Computed values

## amorphous Al2O3 with 7.2 OH per 100 Å² of surface, MoCl5 adsorbed on a full inhibitor layer of 1-octanethiol (bound by OctSH + OH* → C8H17S* + H2O; 4.5 per nm²), 1.11 nm² supercell
HSE06-D3(BJ)//r²SCAN+rVV10 results
remark: not checked against measurements; its electronic state is in doubt; one patch of a glass that a learned potential made; the slab has a lower form
E_ads of the molecule (negative = bound): -0.54 eV

## bare molybdenum(110), Mo(CO)6 adsorbed on a full inhibitor layer of 1,2,4-triazole (bound by triazole → C2H3N3*; 2.6 per nm²), 1.54 nm² supercell
r²SCAN+rVV10 results
remark: not checked against measurements
E_ads of the molecule (negative = bound): -0.63 eV

## bare W(110), tricarbonyl(trimethylenemethane)ruthenium adsorbed on a full inhibitor layer of pyridine (bound by pyridine → C5H4N* + ½ H2; 4.7 per nm²), 1.48 nm² cell
optB88-vdW//r²SCAN+rVV10 results
remark: not checked against measurements
E_ads of the molecule (negative = bound): -0.59 eV

## bare ruthenium(0001), bis(cyclopentadienyl)ruthenium adsorbed on a full inhibitor layer of acetylacetone (enol) (bound by Hacac → C5H7O2* + ½ H2; 2.5 per nm²), less one molecule per cell,, 1.57 nm² supercell
r²SCAN+rVV10 results
remark: not checked against measurements
E_ads of the molecule (negative = bound): -0.87 eV